Simulation summary

r²SCAN molecular dynamics run on Si(100)-(2×1), with one OH and one H on each dimer, and every OH on the same side of the row, then modified (OH replaced by Cl: 0.8 per nm²), recoil ejection of SiCl from the surface, kick along the outward normal to the group SiCl as a whole, which has 3 Si-Si bonds to the surface and whose Si lies 2.10 Å below the highest atom, 1.18 nm² cell at 0 K, one trajectory after a recoil of 10.16 eV finished: SiCl kinetic energy perpendicular to the surface at 10.3 fs = 9.03 eV, SiCl kinetic energy perpendicular to the surface at 19.3 fs = 7.13 eV, SiCl kinetic energy perpendicular to the surface at 31.3 fs = 4.79 eV, SiCl kinetic energy perpendicular to the surface at 46.3 fs = 3.19 eV, SiCl kinetic energy perpendicular to the surface at 62.8 fs = 2.27 eV, SiCl kinetic energy perpendicular to the surface at 85.3 fs = 1.39 eV